Calculated properties

AgMnSbO4F2 [P2_1/c]
functional: r²SCAN+U+rVV10
calculated band gap: 1.43 eV

YSn2S3Cl [Cm]
functional: r²SCAN+rVV10
calculated band gap: 1.30 eV